With optB88-vdW, we obtain for Mg2Cd2HgTeSe4 [C2] a theoretical minimum direct energy gap of 1.046 eV. Calculations on the (111) face of awaruite (Ni3Fe) (6.0 Å thick film) with PBEsol yield a density of states N(E) averaged over approximately EF ± 0.2 eV of 0.913 states/eV per atom, a DOS spin polarization near EF of -65.90 % and a largest atomic spin magnetic moment of 2.953 μ_B. Calculations on cubic Mn3MgC [#221] with r2SCAN (remark: doubtful) yield a polycrystalline longitudinal sound velocity of 6.322 km/s, a polycrystalline transverse sound velocity of 4.113 km/s and a Debye temperature ΘD from the average sound velocity of 565.7 K. Calculations on the Bi_Si defect in B20 NiSi (25% Bi substitution) with LAK yield a density of states N(E) averaged over approximately EF ± 0.4 eV of 0.438 states/eV per atom.